Simulation summary

HfCoGa5 (space group P4/mmm) | DFT (r2SCAN) | theoretical density 8.88 g/cm^3 | ΔE vs. competing phases -20 meV atom⁻¹ | cohesive energy Ec 3.96 eV/atom | D(EF) 0.32 per eV per atom
CdZnSi2P4 (space group I-4), interstitial N | the study of a defect (r²SCAN, against HSE06's band edges) | formation energy of the defect with the Fermi level at mid-gap, under growth conditions that favour it 3.11 eV | interstitial E_f at EF = Eg/2 (elemental chemical potential) 1.28 eV